{"formula": "clean Si(001)-(2×1) with rebonded SB steps", "case": "reaction PH3(g) → PH2* + H* (dissociative adsorption) at the two atoms of the upper terrace's last dimer (bare Si and bare Si), surface supercell of 4.73 nm²", "xc": "transition-state theory on rev-vdW-DF2//r2SCAN+rVV10", "remark": "r2SCAN+rVV10 missed its lab check on barriers; a bare dimer is flat rather than buckled in some state; the steps were kept buckled, though a level form with spins is lower in some methods", "log10 of the rate of crossing the barrier in s⁻¹ (from the gas at 1 Torr, per free site, 400 °C)": 4.5, "log10 of the rate of crossing the barrier in s⁻¹ (from the gas at 1 Torr, per free site, 600 °C)": 4.0, "log10 of the rate of crossing the barrier in s⁻¹ (from the gas at 1 Torr, per free site, 800 °C)": 3.8, "log10 of the rate of crossing the barrier in s⁻¹ (from the gas at 1 Torr, per free site, 1000 °C)": 3.6, "log10 of the rate constant of crossing the barrier in s⁻¹ (from the adsorbed state, 400 °C)": 7.1, "log10 of the rate constant of crossing the barrier in s⁻¹ (from the adsorbed state, 600 °C)": 8.3}
{"formula": "α-cristobalite SiO2(101) at a single-silanol coverage of 4.9 groups/nm²", "case": "etch step (*O)3SiBr + HCl(g) → (*O)3SiCl + HBr(g) (HCl replacing Br), in-plane cell area of 1.63 nm²", "xc": "transition-state theory on r2SCAN+rVV10", "remark": "this method missed its lab check on barriers", "log10 of the rate of crossing the barrier in s⁻¹ (from the gas at 1 Torr, per free site, 25 °C)": -22.7, "log10 of the rate of crossing the barrier in s⁻¹ (from the gas at 1 Torr, per free site, 250 °C)": -12.0, "log10 of the rate of crossing the barrier in s⁻¹ (from the gas at 1 Torr, per free site, 600 °C)": -6.1, "log10 of the rate constant of crossing the barrier in s⁻¹ (from the adsorbed state, 25 °C)": -19.9, "log10 of the rate constant of crossing the barrier in s⁻¹ (from the adsorbed state, 250 °C)": -6.0, "log10 of the rate constant of crossing the barrier in s⁻¹ (from the adsorbed state, 600 °C)": 1.4}
{"formula": "hydroxylated monoclinic HfO2(-111) with 2.3 terminal and 2.3 bridging OH/nm²", "case": "reaction O-SiMe2(NMe2)* + H2O → O-SiMe2(OH)* + HNMe2 (co-reactant's ligand exchange; following O-H* + SiMe2(NMe2)2 → O-SiMe2(NMe2)* + HNMe2; the grafted Si is bonded to one O of the surface), surface supercell of 1.31 nm²", "xc": "transition-state theory on rev-vdW-DF2//r2SCAN+rVV10", "remark": "r2SCAN+rVV10 missed its lab check on barriers; a higher saddle may lie on the way; the barrier may be largely the molecule's release from another site", "log10 of the rate of crossing the barrier in s⁻¹ (from the gas at 1 Torr, per free site, 200 °C)": -9.5, "log10 of the rate of crossing the barrier in s⁻¹ (from the gas at 1 Torr, per free site, 300 °C)": -7.7, "log10 of the rate of crossing the barrier in s⁻¹ (from the gas at 1 Torr, per free site, 400 °C)": -6.4, "log10 of the rate constant of crossing the barrier in s⁻¹ (from the adsorbed state, 100 °C)": -15.4, "log10 of the rate constant of crossing the barrier in s⁻¹ (from the adsorbed state, 200 °C)": -9.5, "log10 of the rate constant of crossing the barrier in s⁻¹ (from the adsorbed state, 300 °C)": -5.7}
{"formula": "H-passivated GaP(001) with a 2×2 reconstruction", "case": "reaction In(CH3)3(g) + H* → In(CH3)2* + CH4(g) (exchange with a surface group; the molecule's C atom bonds to the surface group's H atom, and the rest of the molecule stays on the surface) at a surface P atom, each dimer carrying one hydrogen atom, supercell area 1.18 nm²", "xc": "transition-state theory on r2SCAN+rVV10", "remark": "not checked against measurements", "log10 of the rate of crossing the barrier in s⁻¹ (from the gas at 1 Torr, per free site, 400 °C)": 1.0, "log10 of the rate of crossing the barrier in s⁻¹ (from the gas at 1 Torr, per free site, 550 °C)": 0.9, "log10 of the rate of crossing the barrier in s⁻¹ (from the gas at 1 Torr, per free site, 700 °C)": 0.8, "log10 of the rate constant of crossing the barrier in s⁻¹ (from the adsorbed state, 400 °C)": 6.8, "log10 of the rate constant of crossing the barrier in s⁻¹ (from the adsorbed state, 550 °C)": 7.9, "log10 of the rate constant of crossing the barrier in s⁻¹ (from the adsorbed state, 700 °C)": 8.6}
{"formula": "NH2/NH-terminated β-Si3N4(0001) (6.0 NH2/nm², 6.0 NH/nm²)", "case": "etch step (*N)2SiF2 + COF2(g) → (*N)SiF3 + *N(COF) (COF2 breaking the Si-N back bond; once the site has reacted with 1 HF; the site also has a dative bond to *NH2), in-plane cell area of 1.50 nm²", "xc": "transition-state theory on HSE06-D3(BJ)//r2SCAN+rVV10", "remark": "r2SCAN+rVV10 missed its lab check on barriers", "log10 of the rate of crossing the barrier in s⁻¹ (from the gas at 1 Torr, per free site, 25 °C)": -17.7, "log10 of the rate of crossing the barrier in s⁻¹ (from the gas at 1 Torr, per free site, 250 °C)": -10.2, "log10 of the rate of crossing the barrier in s⁻¹ (from the gas at 1 Torr, per free site, 600 °C)": -5.9, "log10 of the rate constant of crossing the barrier in s⁻¹ (from the adsorbed state, 25 °C)": -12.5, "log10 of the rate constant of crossing the barrier in s⁻¹ (from the adsorbed state, 250 °C)": -2.5, "log10 of the rate constant of crossing the barrier in s⁻¹ (from the adsorbed state, 600 °C)": 2.8}
{"formula": "hydrogen-passivated silicon (001) surface with 2×1 periodicity", "case": "reaction Si2H6(g) + H* → Si2H5* + H2(g) (exchange with a surface group; the molecule's Si atom gives one of its own H atoms to the leaving group, and takes the surface's) at a surface Ge atom next to Ge, surface supercell of 2.36 nm²", "xc": "transition-state theory on RPBE//r2SCAN+rVV10", "remark": "not checked against measurements", "log10 of the rate of crossing the barrier in s⁻¹ (from the gas at 1 Torr, per free site, 400 °C)": -13.8, "log10 of the rate of crossing the barrier in s⁻¹ (from the gas at 1 Torr, per free site, 600 °C)": -9.7, "log10 of the rate of crossing the barrier in s⁻¹ (from the gas at 1 Torr, per free site, 800 °C)": -7.1, "log10 of the rate of crossing the barrier in s⁻¹ (from the gas at 1 Torr, per free site, 1000 °C)": -5.3}
{"formula": "bare α-Al2O3(0001)", "case": "etch step CF4(g) → CF2 (on 1 O) + 2 F (each on 1 Al) (CF4 breaking its C-F bond), 1.37 nm² cell", "xc": "transition-state theory on r2SCAN+rVV10", "remark": "not checked against measurements", "log10 of the rate of crossing the barrier in s⁻¹ (from the gas at 1 Torr, per free site, 25 °C)": -19.8, "log10 of the rate of crossing the barrier in s⁻¹ (from the gas at 1 Torr, per free site, 250 °C)": -10.4, "log10 of the rate of crossing the barrier in s⁻¹ (from the gas at 1 Torr, per free site, 600 °C)": -5.2, "log10 of the rate constant of crossing the barrier in s⁻¹ (from the adsorbed state, 25 °C)": -16.1, "log10 of the rate constant of crossing the barrier in s⁻¹ (from the adsorbed state, 250 °C)": -3.9, "log10 of the rate constant of crossing the barrier in s⁻¹ (from the adsorbed state, 600 °C)": 2.7}
{"formula": "H-covered 4H-SiC(0001)", "case": "reaction SiHCl(g) + H* → SiH2Cl* (insertion in a surface bond) at a surface Si atom, 0.98 nm² cell", "xc": "transition-state theory on ωB97M-V//r2SCAN+rVV10", "remark": "not checked against measurements", "log10 of the rate of crossing the barrier in s⁻¹ (from the gas at 1 Torr, per free site, 1100 °C)": 1.8, "log10 of the rate of crossing the barrier in s⁻¹ (from the gas at 1 Torr, per free site, 1350 °C)": 1.9, "log10 of the rate of crossing the barrier in s⁻¹ (from the gas at 1 Torr, per free site, 1600 °C)": 2.0}
{"formula": "H-terminated Ge(110) (one H per surface Ge atom)", "case": "etch step (*Ge)(*GeH)2GeH + HF(g) → (*Ge)(*GeH)2GeF + H2(g) (HF replacing H), in-plane cell area of 1.36 nm²", "xc": "transition-state theory on rev-vdW-DF2//r2SCAN+rVV10", "remark": "r2SCAN+rVV10 missed its lab check on barriers", "log10 of the rate of crossing the barrier in s⁻¹ (from the gas at 1 Torr, per free site, 25 °C)": -14.9, "log10 of the rate of crossing the barrier in s⁻¹ (from the gas at 1 Torr, per free site, 250 °C)": -7.0, "log10 of the rate of crossing the barrier in s⁻¹ (from the gas at 1 Torr, per free site, 600 °C)": -2.7, "log10 of the rate constant of crossing the barrier in s⁻¹ (from the adsorbed state, 25 °C)": -8.5}